DFT results

## wurtzite gallium(III) nitride (P6<sub>3</sub>mc, no. 186), Mn<sub>Ga</sub>–B<sub>Ga</sub> complex, charge +2, spin 1, about Cs symmetry, nucleus: Ga with 4 N at 1.93 to 2.01 Å, 3.18 Å from the atom with the most spin, mean of 2 alike
r²SCAN on HSE06 geometries results
nuclear quadrupole coupling constant (NQCC) of gallium-69: 19.1 MHz
net unpaired spin inside the atomic Voronoi polyhedron: 0.010 electrons